We ran PBEsol on Ni4Cu [I4/mmm] and found that its bulk modulus is 217 GPa.
When ordered Cd0.2Hg0.8Te [I-4m2] is calculated with Stillinger-Weber (force field), the bulk modulus is 42 GPa.
When ordered CdS0.5Te0.5 [I-42d] is calculated with PBEsol, the bulk modulus is 50 GPa.
When NiTiHfSi2 [I-4m2] is calculated with PET-OMat-S+D3(BJ) (machine-learned potential), the bulk modulus is 161 GPa.
We ran PET-MAD-S 1.6 (machine-learned potential) on Ta2Nb2CN [P3m1] and found that its bulk modulus is 228 GPa.
We ran SG4 on VCoSr2O6 [Fm-3m] and found that its bulk modulus is 191 GPa.
We ran rVV10 on TaSiTe [P4/nmm] and found that its bulk modulus is 57 GPa.
We ran PBEsol on In2AlSi3C3N3 [P31m] and found that its bulk modulus is 185 GPa.
We ran r²SCAN on Yb3AgHg2Ge3 [Amm2] and found that its bulk modulus is 70 GPa.
When Co2IrRu2 [R3m] is calculated with PET-OMat-S (machine-learned potential), the bulk modulus is 232 GPa.
We ran r²SCAN on ScAgSe2 [P-3m1] and found that its bulk modulus is 69 GPa.
We ran PBEsol on PtNbGe [Pnma] and found that its bulk modulus is 216 GPa.
We ran r²SCAN on Rb2TeBrCl3I2 [Cm] and found that its bulk modulus is 10 GPa.
We ran PET-MAD-S 1.6 (machine-learned potential) on ordered Cd0.8Hg0.2S [Imm2] and found that its bulk modulus is 59 GPa.
When Sr2Cs2STe2 [C2/m] is calculated with PBEsol, the bulk modulus is 14 GPa.
When Sc4AsTeSe3 [Cm] is calculated with r²SCAN, the bulk modulus is 62 GPa.
When SnPd6Ca2 [P-3m1] is calculated with PBEsol, the bulk modulus is 112 GPa.
When Ca2SrBa4 [R-3m] is calculated with PBEsol, the bulk modulus is 12 GPa.
When FeMnSc2CGe2 [Cm] is calculated with PET-OMat-S (machine-learned potential), the bulk modulus is 125 GPa.
When Ta4Cr3WN4 [I4mm] is calculated with MACE-MPA-0 (machine-learned potential), the bulk modulus is 278 GPa.
We ran PBEsol on PtCuAl6 [Pmmm] and found that its bulk modulus is 109 GPa.
We ran SevenNet-0 (machine-learned potential) on K3Cs3TeS2Se3 [R3] and found that its bulk modulus is 13 GPa.
When Cu3Zr4 [I4/mmm] is calculated with MACE-MPA-0 (machine-learned potential), the bulk modulus is 106 GPa.
We ran PBEsol on Cs2AgAs [Cmcm] and found that its bulk modulus is 18 GPa.